Computed values

Task: estimate the ωB97M-V//ωB97X-D3(BJ) result for gaseous SnMe3(NH2) (name: amidotrimethyltin) (remark: not checked against measurements; the ion is at best metastable).
Answer: electron affinity (adiabatic) -0.61 eV and E(neutral) − E(anion) at the anion's equilibrium geometry 0.65 eV

Q: What does DFT (r2SCAN) give for an O atom (bonded to 1 In, 1 Ga and 1 Zn; to 2 In, 1 Ga and 1 Zn without the defect; 2.59 Å from the defect) at an O vacancy holding one H (charge +1; as H on metal; the missing O was bonded to 2 Ga and 1 Zn; nearest metals Ga at 1.7 Å, Zn at 1.8 Å, Ga at 2.8 Å, Zn at 3.4 Å and Ga at 3.7 Å) in amorphous InGaZnO4 with a low mass density of 5.24 g cm⁻³ (remark: not checked against measurements; a learned potential made the glass; the structure isn't a minimum in HSE06; includes a lasting rearrangement of the glass; without the cell's charged background, about 0.2 eV higher per unit of positive charge; with the core hole its sign may differ)?
A: The initial-state O 1s core-level binding energy shift relative to the O average in the defect-free film is -0.15 eV and the change in the atom's initial-state O 1s binding energy on introducing the defect is 0.07 eV.

Task: estimate the r2SCAN+rVV10//rev-vdW-DF2 result for AlH(CH2CHCH2)(a) → Al(CH2CHCH2)(a) + H(a) on CoAl(110)-Al/Co (remark: this method puts whole depositions too far uphill; the slab's lower magnetic state isn't used).
Answer: reaction energy with each species adsorbed separately -0.51 eV

Task: estimate the optB88-vdW//rev-vdW-DF2 result for the reaction CO2* → CO* + O* on Si-terminated CoSi2(111) precovered with 3.6 CO per nm² (1.12 nm² cell) (remark: not checked against measurements).
Answer: reaction energy with each species adsorbed separately 0.48 eV